Calculated properties

AlCdZr2(111) [P4/mmm, tetragonal] was studied in r2SCAN, where its surface formation energy equals 1.57 J/m^2.
The (110) surface of A15 V3As [Pm-3n] was studied in PBEsol, where its surface formation energy equals 2.51 J/m^2.
Sc4As3S(201) [Cmmm, orthorhombic] was studied in r2SCAN, where its surface formation energy equals 0.68 J/m^2.
Within r²SCAN+rVV10, CdPb23O24(001) [Amm2, orthorhombic] is found to have a surface formation energy of 0.20 J/m^2.